| crystal | symmetry | theory | result |
|---|---|---|---|
| TiFeIrSn | F$\bar{4}$3m, cubic | r2SCAN | magnetic moment per atom 0.0 μB per atom |
| HfPd8Sb2 | Immm | r2SCAN | magnitude of the Sb quadrupole coupling constant 34.5 MHz; highest Sb NQR frequency 9.45 MHz |
| C$_{6}$H$_{18}$N$_{2}$O$_{10}$Te$_{2}$V$_{2}$ | P2$_{1}$/c, monoclinic | r2SCAN+U+rVV10 shifted to the HSE06 gap | direct optical absorption onset E$_{onset}$ at 1 μm⁻¹ 4.42 eV; computed absorption threshold measured from the band-gap energy 0.10 eV; direct optical absorption onset E$_{onset}$ at 10 μm⁻¹ 4.45 eV; direct contribution to the absorption coefficient at 589 nm 0.00 per μm; ideal solar cell efficiency for a 0.5 μm thick absorber with direct absorption only 0.0 % |
| Au$_{3}$In$_{2}$Ga | C2/c, monoclinic | r2SCAN | spectral extent of optical hyperbolicity 0.00 eV; interband ε$_{2}$ averaged over 800–2500 nm 55 |
| ErTl3 | Pm-3m | r2SCAN | ε$_{2}$ at 0.5 eV excluding the intraband (Drude) term 145; ε$_{2}$ at 0.75 eV excluding the intraband (Drude) term 54; ε$_{2}$ at 1 eV excluding the intraband (Drude) term 42; ε$_{2}$ at 1.25 eV excluding the intraband (Drude) term 35; ε$_{2}$ at 1.5 eV excluding the intraband (Drude) term 26; ε$_{2}$ at 2 eV excluding the intraband (Drude) term 15 |
| CaMg$_{8}$Cu$_{4}$ | I4/mmm, tetragonal | r2SCAN | optical absorption per unit volume of a small spherical particle in water between 400 and 700 nm 20 μm²/μm³; optical absorption per unit volume of a small spherical particle in water between 700 and 1350 nm 2.0 μm²/μm³ |
| Li$_{2}$YPuF$_{8}$ | I$\bar{4}$, tetragonal | r2SCAN | nearest-neighbour bond length d(Li–F) 1.89 Å; nearest-neighbour bond length d(Y–F) 2.25 Å; nearest-neighbour bond length d(Pu–F) 2.36 Å |
| SrAu$_{2}$ | I4$_{1}$/amd, tetragonal | r2SCAN | D(E$_{F}$) with spin-orbit interaction 0.36 per eV per atom |